Computed values

With transition-state theory on HSE06-D3(BJ)//r²SCAN+rVV10, we obtain for trimethylgallium adsorbed on a full inhibitor layer of (dimethylamino)trimethylsilane (bound by SiMe3(NMe2) + H* → SiC3H9* + C2H7N; 2.7 per nm²) on amorphous Al2O3 with 7.2×10¹⁴ OH/cm² (surface cell area 1.11 nm², p = 10 Pa) (remark: not checked against measurements; one patch of a glass that a learned potential made; the slab has a lower form; with estimated vibrations) a log10 of the equilibrium fractional coverage by the intact molecule at 250 °C, ignoring reactions of -6.4.
Calculations on a single O-for-Co substitution 0.7 Å under the terminating Si plane of CoSi2(111) (O displaced from the lattice site after relaxation) with RPBE on rescaled rev-vdW-DF2 geometries (remark: the same calculation in rev-vdW-DF2 missed its lab check on pure metals; the thin clean slab is slightly more stable with its upper planes slid) yield a reaction energy for replacing one Co with O, consuming H2O(g) and forming H2(g) and ferromagnetic Co(s) of 1.55 eV and an impurity segregation energy, E(this site) − E(same site type 3.8 Å deep) of -0.85 eV.
Calculations on the gas-phase dissociative ionization e⁻ + SiF3(OiPr) → SiF3 + OiPr⁺ (rearranged) + 2 e⁻ with r²SCAN-D4//ωB97X-D3(BJ) (remark: not checked against measurements) yield a 0 K thermochemical threshold energy of 10.83 eV.
Calculations on Cd-doped polar orthorhombic Hf0.5Zr0.5O2 (Pca2₁) with Cd on 6.25% of cation sites and charge-compensating vacancies on 3.12% of O sites (fully relaxed, single Hf15Zr15Cd2O62 SQS) with r²SCAN+rVV10 yield an O effective coordination number of 3.4 and a mean bond length at O sites of 2.135 Å.
Calculations on germanium at the gallium position adjacent to a gallium vacancy defect (Ge_Ga–Vac_Ga) in β-gallia (charge 0, spin 1, on the Ga site with 4 O at a mean 1.84 Å and the Ga site with 4 O at a mean 1.84 Å, about C2h symmetry) with PBEsol on HSE06 geometries yield an integrated spin density summed over all Ga sites of -0.03 electrons, an integrated spin density summed over all Ge sites of 0.00 electrons and an integrated spin density summed over all O sites of 2.03 electrons.
With PBE0-D3(BJ)//ωB97X-D3(BJ), we obtain for the gas-phase dissociative ionization e⁻ + GaCl(OH)2 → Ga(OH)2⁺ + Cl + 2 e⁻ (remark: not checked against measurements) a 0 K thermochemical threshold energy of 12.02 eV.
Calculations on a free-standing (01-11) film of 6 cation layers cut from hexagonal (P-3m1) La2O3 (indexed on a 3.9 × 3.9 × 6.1 Å cell, 2×1 cell, with 1 H2O taken up on each face per 55 Å² cell) with r²SCAN+rVV10 (remark: not checked against measurements) yield an average bond length d_avg in cation layer 1 from the surface (mean of both sides of the slab) of 2.406 Å, an average bond length d_avg in cation layer 2 from the surface (mean of both sides of the slab) of 2.449 Å and an average bond length d_avg in cation layer 3 from the surface (mean of both sides of the slab) of 2.449 Å.
Calculations on graphene-supported Ag_6 cluster (before reaction with the surface) with DFT (PBEsol) (remark: the same calculation in r2SCAN+rVV10 missed its lab check) yield an energy of the heaped or upright form less the flat-lying form of 0.14 eV.
With PBE0-D3(BJ)//ωB97X-D3(BJ), we obtain for the gas-phase dissociative electron attachment e⁻ + Hnacnac → CH3NHCCHC(CH3)NCH3⁻ + CH3 (parent molecule: N,N'-dimethyl-2,4-pentanediimine (enamine)) (remark: not checked against measurements) a 0 K thermochemical threshold energy of 3.06 eV.
With r²SCAN + harmonic transition-state theory, we obtain for an O vacancy near the a-Al2O3/c-In2O3(001) (bixbyite) interface (1.1 Å into the amorphous Al2O3 from interface 2, total charge +1, reaction: H in the O vacancy → the vacancy + H on a nearby anion) (remark: one path at one site in one model; an end point may not be fully relaxed; more than one step, with one saddle converged; only H's modes are counted, with one too many at the saddle; no tunnelling; not checked against measurements) a deuterium kinetic isotope effect (k_H/k_D) on the forward rate constant at 125 °C of 0.4 and a deuterium kinetic isotope effect (k_H/k_D) on the forward rate constant at 400 °C of 0.7.
Calculations on an orthorhombic (Pca2_1) Hf0.5Zr0.5O2(001) ferroelectric capacitor with Ti-terminated TiN(111) electrodes at zero bias (8 cation planes thick, ordered alloy, rock-salt TiN strained to fit the film, abrupt single-domain model, polarization counted from cubic fluorite, polarized from bottom to top, with one O vacancy in the outermost layer at the top interface, one per 79 Å², neutral cell) with r²SCAN+rVV10 (remark: not checked against measurements; the film became distorted at an interface) yield a relaxed d_min(vac–Zr) of 2.26 Å, a relaxed d_min(vac–Ti) of 2.01 Å, a relaxed d_min(vac–O) of 2.59 Å and a relaxed d_min(vac–Hf) of 2.22 Å.
With HSE06 on r²SCAN geometries, we obtain for a Ga atom (bonded to 5 O; 2.49 Å from the defect) at interstitial H (charge +1; as a hydroxyl; nearest metals In at 2.4 Å, Ga at 2.5 Å, In at 2.6 Å, Ga at 3.0 Å and Ga at 3.4 Å) in a-InGaO (In:Ga = 1:5) (remark: such values missed their lab check; a learned potential made the glass) a ⁷¹Ga quadrupole coupling constant (C_Q) of 17.4 MHz.
Calculations on a substrate-free ZrO2 film 8 cation layers thick, cut parallel to the (110) plane of the monoclinic P21/c crystal (1 NH3 adsorbed on each surface per 39 Å² cell) with r²SCAN+rVV10 (remark: not checked against measurements) yield a γ_surf (mean of both faces, relative to the crystal and free NH3 at 0 K) of 1.1 J m-2, an energy with respect to the bulk monoclinic (P21/c) phase and isolated NH3 at 0 K of 326.1 meV per cation and an E_ads per NH3 on the clean slab (negative if exothermic) of -1.508 eV.
With a mean-field microkinetic model on optB88-vdW//rev-vdW-DF2 (worse than guessing on published processes), we obtain for thermal ALD of Mo on Mo(110) from MoHCp(CO)3, then N2H4 (doses: 10 Pa for 2 s then 100 Pa for 10 s, with 5 s purges) (remark: this model missed its lab check; the model has no sink for the precursor's carbon, so any that stays limits growth; saturation is unsure, as dense layers rebuild the surface; no growth of Mo, with solid C favoured; that may be false, as this functional puts deposition too far uphill) a net Mo gain per ALD cycle at a substrate temperature of 200 °C of 0.00 atoms/nm² and a net Mo gain per ALD cycle at a substrate temperature of 300 °C of 0.00 atoms/nm².
Calculations on XeF2 on a single free h-BN sheet (non-dissociative adsorption, θ = 0.74 nm⁻²) with rev-vdW-DF2//r²SCAN+rVV10 (remark: not checked against measurements; at best metastable, as a reacted form is lower in r2SCAN+rVV10) yield an adsorption energy E_ads (negative = exothermic) of -0.23 eV.
Calculations on an O atom (bonded to 1 In, 1 Ga and 1 Zn; 3.80 Å from the defect) at interstitial H (charge +1; as a hydroxyl; nearest metals In at 2.6 Å, Ga at 2.7 Å, Zn at 2.7 Å, Zn at 2.8 Å and Ga at 3.0 Å) in glassy InGaZnO4 with LAK on r²SCAN geometries (remark: such values missed their lab check; a learned potential made the glass) yield a ¹⁷O quadrupole coupling constant (C_Q) of 4.28 MHz.